Compound; Symmetry; Method; Remark; Energy of mixing from BaPbHf2O6 and BaPbZr2O6 in the Fm-3m structure [meV/atom]
Ba2Pb2Hf3ZrO12; P-4m2; MS1; doubtful: it includes the strain energy of another functional's geometry; 0.070